Computed values

rhombohedral C2MoTi [R-3m, No. 166]
functional: PET-MAD-S 1.6 (machine-learned potential)
formation energy: -0.55 eV per atom